DFT results

crystal  symmetry  system  functional  result  expt.
Cu3VS4 (110) [P-43m] grown on ZnTe (110) [F-43m]  -  -  r2SCAN+rVV10  work of separation 0.41 J/m²  -
BaTiO3 (100) [P4mm]/SrTiO3 (100) [Pm-3m] stack  -  -  r2SCAN+rVV10 with HSE06 band edges  valence offset (film less substrate) 0.12 eV; conduction offset (film less substrate) 0.07 eV  the interface of SrTiO3 with BaTiO3: valence band offset 0 eV (in size)
Y2PdPtAl4  No. 38  -  r2SCAN  field gradient Vzz (Pt) 13.6 ×10²¹ V/m²; field gradient's asymmetry (Pt) 0.02  -
LaZnPO  No. 129  substitutional N on the O site, in the growth regime where the defect forms most readily  r2SCAN with HSE06 band edges  formation energy with Fermi level in mid gap 0.99 eV  -